DFT results

| formula | space group | method | remark | result |
|---|---|---|---|---|
| AgAuSn4Bi6 | P1 | N12 | - | density of states within about 0.4 eV of the Fermi level 0.256 states/eV per atom |
| rock-salt hafnium carbide | - | WC | - | density of states within about 0.4 eV of the Fermi level 0.145 states/eV per atom |
| monoclinic TaWMo₄ | C2/m | vdW-DF2 | - | density of states within about 0.4 eV of the Fermi level 0.554 states/eV per atom |
| monoclinic Sc₂TiPd₃ | P2/m | PBEsol+SOC | - | density of states within about 0.4 eV of the Fermi level 0.974 states/eV per atom |
| tetragonal MnCu | P4/mmm | DFT-r2SCAN | - | density of states within about 0.4 eV of the Fermi level 0.406 states/eV per atom; largest spin moment on one atom 3.921 μB |
| tetragonal ordered VNi₂Al₁.₅Ga₁.₅ | I4/mmm | DFT (LDA) | - | density of states within about 0.4 eV of the Fermi level 0.529 states/eV per atom |
| orthorhombic Nb₃W₃Mo₃MnFe₂ | Imm2 | DFT-PBEsol | - | density of states within about 0.4 eV of the Fermi level 0.754 states/eV per atom; spin polarisation near the Fermi level 25.89 %; highest zone-centre vibration of the computed cell 264.9 cm⁻¹; largest spin moment on one atom 1.226 μB; energy of mixing from NbWMoMn and NbWMoFe in the F-43m structure 0.146 meV/atom |
| tetragonal La₅Au | P4/mmm | DFT-PBEsol | - | density of states within about 0.4 eV of the Fermi level 1.346 states/eV per atom |
| monoclinic Zr₂GaC | C2/m | BEEF-vdW | - | density of states within about 0.4 eV of the Fermi level 0.397 states/eV per atom |
| Nb2PtNi | Cmmm | r²SCAN+rVV10 | - | density of states within about 0.4 eV of the Fermi level 0.671 states/eV per atom |
| orthorhombic ReIr₅ | Cmmm | DFT (LDA) | - | density of states within about 0.4 eV of the Fermi level 0.770 states/eV per atom |
| orthorhombic BaCdAu₂Zn | F222 | DFT-r2SCAN | doubtful | density of states within about 0.4 eV of the Fermi level 0.460 states/eV per atom |